Computed values

compound & space group & system & functional & remark & result & lab value \\
\hline
Co3BeSi4 & #166 & - & DFT-PBEsol & - & volume 11.5 Å3/atom & - \\
Ta4GeTe & P4/nmm & - & r2SCAN+rVV10 & - & E_form -0.06 eV/atom & - \\
Zn2Si5O12 & #19 & - & DFT-r2SCAN & - & optical permittivity ε_opt 2.47; frequency of the lowest Γ-point optical mode 30 cm⁻¹; highest phonon frequency at Γ with the non-analytical term correction 1231 cm⁻¹ & - \\
CaPb4Se5 & #129 & - & r2SCAN+rVV10 & - & B0 54 GPa & - \\
AgBi4Te2 & #156 & - & r2SCAN+rVV10 & - & calculated density 8.76 g/cm³; energy relative to competing phases 64 meV per atom; cohesive energy (E_coh) 2.69 eV/atom; total DOS at the Fermi energy 0.18 per eV per atom & - \\
AlSi2ON3 & #176 & - & DD-r2SCANH & - & Eg^dir − Eg (DD-r2SCANH) 0.00 eV & - \\
antiperovskite Sc3InB & #221 & spin-orbit: if heavy & r2SCAN with the coupling to phonons & - & Sommerfeld coefficient γ (r2SCAN, SOC-corrected where applicable) 16.62 mJ/(mol K²) & - \\
GdLuO3 & #161 & - & DFT-r2SCAN & - & E_form -3.75 eV/atom & - \\
CaLa3Rh4O14 & #166 & double counting: fixed, bands: r2scan, kelvin: 600 & r2SCAN+DMFT at 600 K with a fixed double counting & - & relative change in ρ at one-tenth of the assumed scattering rate 45 %; κel (DMFT, PM phase, T = 600 K) 4.0 W/mK & - \\
InI & #63 & - & r2SCAN+rVV10 & - & calculated density 5.57 g/cm³; cohesive energy (E_coh) 2.57 eV/atom & density = 5.32 g/cm³ (orthorhombic, 298 K), cohesive energy = 2.35 eV per atom \\
Zr2Nb5In & P4/mmm & - & DFT-r2SCAN & - & B0 135 GPa & - \\
Hf4C3N & Pm-3m & - & r2SCAN, for the best-conducting or the mean polarisation & above a zero of ε1 at 1.52 eV that is too damped to count & Epl of the lowest plasmon mode (best-conducting or average polarization) 21.79 eV & - \\
Pt5AgP & #123 & - & r2SCAN+rVV10 & - & E_form -0.22 eV/atom & - \\
SrB2O4 & Pccn & - & DFT-r2SCAN & without LO-TO splitting & top zone-centre optical mode 1429 cm⁻¹ & - \\
ordered PtHg0.25Zn0.75 (011) & #47 & - & DFT-r2SCAN & - & work function 4.96 eV & - \\
Ca2Zr3O8 & #12 & - & DFT-HSE06 & - & computed min. direct gap 5.51 eV; computed electronic band gap Eg with SOC included 5.40 eV & - \\
PbPtSe3 & #62 & - & r2SCAN+rVV10 & - & volume 23.4 Å3/atom & - \\
SeO2 (20-1) & #4 & - & r2SCAN+rVV10 & - & surface formation energy 0.25 J/m2 & - \\
Co3GeSi5 & Imm2 & - & DFT-r2SCAN & - & intermediate principal plasma energy normalized to the largest 0.97; solar absorptance αs (flat surface) 43 %; visible light transmittance of a film 10 nm thick 53 %; localized surface plasmon resonance quality factor −ε1/ε2 at 555 nm 0.00; reflectance (555 nm) 28 %; variation of reflectance R with polarisation at 555 nm 1 points & - \\
MnFeSi2 & P21 & (021) surface & DFT-r2SCAN & - & surface formation energy 1.92 J/m2 & - \\
Cu2Te2Se & #2 & - & DFT-r2SCAN & - & coherence length ξ of the defect-free superconductor calculated with the r2SCAN functional 3753 nm; clean-limit London penetration depth (r2SCAN) 116 nm; λ × mean-squared phonon energy 39 meV²; r2SCAN logarithmically averaged phonon energy ħω_log 6.5 meV & - \\
tungstenite (WS2) & #194 & - & HSE06 with spin-orbit coupling where it matters, over all directions & - & effective mass of electrons 0.54 m₀ & - \\
CaZrSe2 & R-3m & - & DFT-r2SCAN & - & B0 79 GPa & - \\
CaTa3O6 & Immm & - & r2SCAN, from the Fermi surface & - & directionally averaged Drude plasma energy 1.89 eV & - \\
KBa2Sb2O7 & #139 & - & DFT-r2SCAN & - & calculated density 6.02 g/cm³; energy relative to competing phases 78 meV per atom; cohesive energy (E_coh) 4.63 eV/atom; total DOS at the Fermi energy 0.09 per eV per atom & - \\
Pt2Te & #63 & - & r2SCAN+D4 & - & largest principal plasma frequency 4.16 eV; ρλ product 17.5 10⁻¹⁶ Ω m²; resistivity–mean free path product along the most favorable axis 12.8 10⁻¹⁶ Ω m²; ρ × λ (worst-case axis) 27.7 10⁻¹⁶ Ω m²; in-plane averaged ωp 3.91 eV & - \\
Mn7Ni4Al5 & #99 & - & DFT-r2SCAN & - & E_form -0.37 eV/atom & - \\
TiGaSi & Cmcm & spin-orbit: if heavy & DFT-r2SCAN & - & r2SCAN square-wire resistivity ρ (w = 8 nm, T = 300 K, any SOC correction included) 27.7 μΩ·cm & - \\
In5S7 & #12 & - & DFT-r2SCAN & - & λ × mean-squared phonon energy from r2SCAN (SOC correction included, if any) 122 meV²; logarithmic average phonon frequency ω_log in r2SCAN, including any spin-orbit correction 11.9 meV & - \\
Li2Cu5Zn5 & #25 & - & DFT-r2SCAN & - & calculated density 7.32 g/cm³; energy relative to competing phases 16 meV per atom; cohesive energy (E_coh) 2.62 eV/atom; total DOS at the Fermi energy 0.25 per eV per atom & - \\
LiLaMg2 (001) & #131 & - & DFT-r2SCAN & - & surface formation energy 0.84 J/m2 & - \\
NaGaSb4 & C2 & - & r2SCAN+rVV10 & - & magnetic moment per atom 0.00 μB per atom & - \\